{"compound": "Sn3Pb3Si2", "space_group": "P3m1", "method": "optB88-vdW", "density of states within about 0.2 eV of the Fermi level [states/eV per atom]": 0.252}
{"compound": "beta-KrF2", "space_group": "P42/mnm", "system": "at 0.5 GPa", "method": "r²SCAN+rVV10", "remark": "without LO-TO splitting", "top optical phonon [cm⁻¹]": 525}
{"compound": "B2 MnZn", "space_group": "Pm-3m", "system": "on the lattice of MnAl", "method": "v2-sregTM", "density of states within about 0.2 eV of the Fermi level [states/eV per atom]": 0.723, "mean Fermi velocity [10⁵ m/s]": 3.469, "spin polarisation near the Fermi level [%]": -26.24, "largest spin moment on one atom [μB]": 3.248, "measured": "unstrained Mn0.50Zn0.50 (alloy, β1, CsCl type, Pm-3m): ordered moment 3.4 μB (for Mn, canted, total Mn moment, neutron diffraction)"}
{"compound": "ordered Cd0.5Zn0.5Se0.25Te0.75", "space_group": "Cm", "method": "r2SCAN", "energy of formation [eV per atom]": -0.60}
{"compound": "Ca5OSe4", "space_group": "I-4m2", "system": "on the lattice of Cd5OSe4", "method": "LDA", "calculated smallest direct gap [eV]": 2.549}
{"compound": "B1 OZn", "system": "+3.6% shear strain between [110] and [001]", "method": "HSE06+BSE", "refractive index at 589 nm with excitons": 2.232, "measured": "unstrained OZn (zincite, P63mc): refractive index 2.013 (at 589 nm)"}
{"compound": "InPd9Sb2", "space_group": "P-3m1", "system": "+6.75% shear strain between [0001] and [1-100]", "method": "LDA", "calculated band gap [eV]": 0.00}
{"compound": "InScTe2", "space_group": "R-3m", "method": "SCAN", "volume [Å³ per atom]": 30.9}
{"compound": "KNaMg2P2", "space_group": "P4mm", "method": "r2SCAN", "static permittivity": 13.6}
{"compound": "C4TaZr3", "space_group": "Cmmm", "method": "PET-OMAD-S (machine-learned potential)", "volume [Å³ per atom]": 12.2}
{"compound": "Cu3VS3Se", "space_group": "R3m", "system": "+1.5% uniaxial strain along [11-20]", "method": "PET-OMat-S (machine-learned potential)", "energy relative to the unstrained cell [meV/atom]": 0.769, "uniaxial stress, positive in tension [GPa]": 0.842}
{"compound": "In2CuO4", "space_group": "P4/ncc", "method": "PBEsol+DMFT", "remark": "not the ground state", "largest lasting moment of a d shell in the paramagnet [μB]": 0.800, "largest instantaneous moment of a d shell [μB]": 0.924}
{"compound": "NbO7Sc2V", "space_group": "Cm", "method": "vdW-DF-cx", "largest spin moment on one atom [μB]": 1.564}
{"compound": "TaSn3S5Se3", "space_group": "Pm", "system": "on the lattice of VSn3S5Se3", "method": "rVV10", "density of states within about 0.4 eV of the Fermi level [states/eV per atom]": 0.206}
{"compound": "scheelite-type O4SrW", "system": "+1.6% uniaxial strain along [110]", "method": "HSE06+BSE", "binding energy of the lowest direct exciton [eV]": 1.796, "energy of the lowest bright exciton [eV]": 4.582, "refractive index at 589 nm with excitons": 1.946, "measured": "unstrained O4SrW (I41/a): refractive index 1.8719 (at 589 nm, along c)"}
{"compound": "Mg3MoN4", "space_group": "Pmn21", "method": "HISS+SOC", "calculated smallest direct gap [eV]": 5.067}
{"compound": "S5SeSr6", "space_group": "C2/m", "system": "+2.25% biaxial strain in the (001) plane, other dimensions held", "method": "HSE06", "calculated smallest direct gap [eV]": 3.842, "mean in-plane stress, positive in tension [GPa]": 2.411}
{"compound": "As2Ga4NSb", "space_group": "I-4", "method": "vdW-DF-cx", "remark": "doubtful: it includes the strain energy of another functional's geometry", "energy of formation [eV per atom]": -0.20}
{"compound": "GaInO4Zn", "space_group": "R3m", "system": "+1.5% uniaxial strain along [1-100], other dimensions held", "method": "DD-r²SCANH+SOC", "calculated smallest direct gap [eV]": 3.915, "measured": "unstrained GaInO4Zn (R-3m): band gap 3.5 eV (single crystal)"}
{"compound": "Hf2GaO", "space_group": "R3m", "method": "PBEsol", "volume [Å³ per atom]": 15.1}
{"compound": "LiNiRhSc", "space_group": "F-43m", "system": "on the lattice of ScRhNiZn", "method": "vdW-DF-cx", "net moment [μB per atom]": 0.00}
{"compound": "NiCoSe2", "space_group": "R-3m", "method": "LDA", "net moment [μB per atom]": 0.13}
{"compound": "Al7AsP4Sb2", "space_group": "P1", "method": "r2SCAN", "calculated band gap [eV]": 1.58}
{"compound": "InGaBP3", "space_group": "P3m1", "method": "PBEsol", "bulk modulus [GPa]": 88}
{"compound": "AlBN2", "space_group": "R3m", "method": "SCAN", "volume [Å³ per atom]": 8.1}
{"compound": "AlBr4I2MgTl", "space_group": "C2", "method": "DD-r²SCANH", "calculated smallest direct gap [eV]": 5.174}
{"compound": "InSbTe6Y2", "space_group": "Cm", "method": "r2SCAN", "mean electron mass [electron masses]": 0.36}
{"compound": "Al5Rh4Ta", "space_group": "P4/mmm", "method": "HISS+SOC", "density of states within about 0.2 eV of the Fermi level [states/eV per atom]": 0.211}
{"compound": "Al7P6Sb", "space_group": "R3m", "method": "HSE06", "calculated band gap [eV]": 0.42}
{"compound": "CaLaSi2", "space_group": "Amm2", "method": "HSE12", "density of states within about 0.2 eV of the Fermi level [states/eV per atom]": 0.480, "mean Fermi velocity [10⁵ m/s]": 3.806}
{"compound": "ZrRuAu2", "space_group": "P4/mmm", "method": "vdW-DF-cx", "volume [Å³ per atom]": 16.7}
{"compound": "Nb", "space_group": "Fddd", "system": "at 9 GPa", "method": "PET-MAD-S 1.6 (machine-learned potential)", "lowest optical phonon at the zone centre (negative if imaginary) [cm⁻¹]": 23.36}